Computed values

Within PBE+D3(BJ), orthorhombic SnZn₂Cd₂GeO₈ (space group Pmm2, #25) is found to have an energy of mixing ΔE_mix (reference states: CdZnSnO₄ and CdZnGeO₄, both in space group Pmma) of 7.643 meV atom⁻¹.